First-principles data

Crystal	Symmetry	Case	Method	Remark	Result
ZrN	Fm-3m	Ag on N's site, rich limits set by the pure elements or spontaneous vacancies, ignoring other compounds	RPBE on r2SCAN geometries	not checked against measurements	solution energy (Zr-rich, Ag from bulk Ag) 4.75 eV; solution energy (N-rich, Ag from bulk Ag) 6.72 eV
amorphous multicomponent oxide with In, Ga and Zn cations in a mole ratio of 1:4:1	-	O atom (bonded to 1 In and 2 Ga; 3.53 Å from the defect) at an O vacancy (charge +2; the missing O was bonded to 1 In and 2 Ga; nearest metals Ga at 1.7 Å, Ga at 2.1 Å, In at 2.8 Å, Zn at 3.0 Å and Ga at 3.4 Å)	HSE06 on r2SCAN geometries	such values missed their lab check; a learned potential made the glass	quadrupole coupling C_Q of ¹⁷O 4.57 MHz